First-principles data

formula & space group & system & functional & remark & surface energy σ [J/m2] \\
\hline
δ1-MoN & - & (11$\bar{2}$0) surface plane, thickness t = 7.2 Å & PBE+rVV10L & doubtful: it includes the strain energy of another functional's geometry & 2.35 \\
PtNiGe$_{2}$ (platinum nickel germanide) & Pmn2$_{1}$ & (100) surface plane, thickness t = 7.2 Å & r2SCAN+rVV10 & doubtful: it includes the strain energy of another functional's geometry & 1.63 \\